First-principles data

1. Cs2KRbS2 [P-4m2]: DFT-PBEsol (remark: doubtful) harmonic average of the effective mass of holes over crystal directions 2.112 m₀
2. AlCaNi3Zn [P2/m], -1% uniaxial deformation along [100]: BEEF-vdW average DOS within approximately ±0.2 eV of the Fermi level 0.561 states/eV per atom, total energy per atom referenced to zero strain 0.592 meV per atom, uniaxial stress (tension positive) -1.238 GPa
3. Ag2MgS3SeSn [Cm]: LDA+SOC (remark: doubtful: it includes the strain energy of another functional's geometry) enthalpy of formation -0.54 eV/atom
4. Al2As3Ga4P3 [P-4m2], under uniaxial strain of +4.5% in the [100] direction, other dimensions fixed: DFT-r2SCAN (remark: without LO-TO splitting) highest phonon wavenumber at q = 0 (without LO–TO splitting) 421 cm⁻¹
5. Ba2SrMgS4 [Cmmm]: DFT-r2SCAN lowest optical phonon frequency at Γ (imaginary shown as negative) -125.9 cm⁻¹, average high-frequency dielectric constant 4.593, polarization-averaged long-wavelength refractive index 2.143
6. AsB2Bi3Ga2 [C2]: AM05 theoretical bandgap energy 0.00 eV
7. Ga6AlP3As4 [R3m]: PET-OMAD-S (machine-learned potential) stiffness matrix element C44 34.66 GPa, Poisson's ratio (Hill) 0.262, Vickers hardness HV from an empirical formula 5.995 GPa, longitudinal wave velocity of the polycrystalline aggregate 5.172 km s⁻¹, transverse wave speed cT in a polycrystalline solid 2.937 km s⁻¹, θD from elastic constants 349.1 K
8. LiNbO6Sc2 [R3], +1.5% isotropic strain within the (0001) plane: PBEsol0+SOC lowest optical phonon frequency at Γ (imaginary shown as negative) 160.8 cm⁻¹